Simulation summary

* Pb2ZrNbO6 (space group P4/mmm), at 10 GPa: GGA-PBEsol unit cell dimension a 4.023 Å, cell length c 8.054 Å, density 8.848 g/cm³, mean nearest-neighbour distance 2.163 Å, distance from niobium to the closest atom in its first coordination shell 1.969 Å, first-shell Nb bond distance (max.) 2.011 Å